Simulation summary

formula, symmetry, case, theory, remark, result
Mg2CdZnO4, Cm, -, DFT (r2SCAN), -, min. optical phonon freq. at Γ (imag. as negative) 74.33 cm⁻¹; average high-frequency dielectric constant 3.649; long-wavelength refractive index n∞ averaged over polarisation directions 1.910
Hf4Ta4Se3S, I4mm, -, rev-vdW-DF2, doubtful: it includes the strain energy of another functional's geometry, formation energy -0.83 eV atom⁻¹
Ga2Al2P3Sb, Cm, -, DFT (PBEsol), -, volume 22.2 A^3/atom
zinc-blende InP, -, -1% biaxial strain in the (110) plane, CHGNet 0.3.0 (machine-learned potential), -, strain energy 0.581 meV per atom; ⟨σ∥⟩ (tension positive) -0.282 GPa